Within DFT-PBEsol, BaPtCd3 in I4mm (on the lattice of BaPtIn3) (remark: without LO-TO splitting) is found to have a top zone-centre optical mode of 151 cm⁻¹.
Within DFT (r2SCAN), TiPtZn in P4/nmm is found to have a crystal density of 10.90 g/cc, an average nearest-neighbor distance ⟨dNN⟩ of 2.612 Å, an a of 3.358 Å, a c-axis length of 8.332 Å and an average of the 14 shortest interatomic distances from the Zn site of 2.942 Å.
NdRh₂Pt₃ in No. 65 was studied in PBEsol+U (remark: doubtful), where its N(E) within ~0.4 eV of EF equals 0.776 states/eV per atom.
Within DFT-PBEsol, Cs₂Ag₂SeTe in No. 187 is found to have a formation energy from the elements of -0.6 eV atom⁻¹.